When a surface In atom (bonded to 6 O; 1.7 Å below the adsorbate-free surface's top heavy atom) beside reacted HCl (split into Cl (on In) and H (on O)) on bixbyite-phase In2O3(111) after hydroxylation, with 3.4 OH/nm² in bridging positions (coverage 0.56 × 10¹⁴ cm⁻²) is calculated with r2SCAN+rVV10 (remark: other products may be lower), the distance from In to its nearest bonded O neighbour is 2.11 Å and the largest bond length d(In–O) is 2.30 Å. We ran r2SCAN+rVV10//rev-vdW-DF2 on the CH3C-covered Al/Cu-terminated η2-CuAl(001) surface (axes b < c < a) (A = 1.23 nm²) (remark: not checked against measurements) and found that its average formation energy per adsorbate at a coverage of 0.8 nm⁻², relative to gas-phase CH4 and H2 is 2.36 eV and its average formation energy per adsorbate at a coverage of 4.1 nm⁻², relative to gas-phase CH4 and H2 is 2.37 eV. We ran PBEsol on rescaled r2SCAN geometries on an unsupported nanowire of diameter 0.59 nm with its axis along [001], made of zirconium disilicide [Cmcm] (6 atoms/cell, cell formula Zr2Si4) (remark: this method missed its lab check on elements' work functions) and found that its workfunction ϕ is 4.12 eV. When an O atom (bonded to Ru, and to Hf of the surface) of intact adsorbed RuO4 on hydroxylated monoclinic HfO2(001) surface (7.6 bridging OH/nm²) (coverage 0.95 × 10¹⁴ cm⁻²) is calculated with r2SCAN on r2SCAN+rVV10 geometries (remark: less sure, as electrons probably drifted into a level that the hole pulls down), the QTAIM charge of O in the presence of the core hole, including the hole's charge is -0.52 e and the screening electrons gained by the adsorbate with the core hole (Bader count, which overstates charge transfer) is 0.51.